Calculated properties

La3BiNSe [P21/m] by r2SCAN+rVV10 → ε″ (interband, 3 eV) 6.9, ε″ (interband, 5 eV) 7.9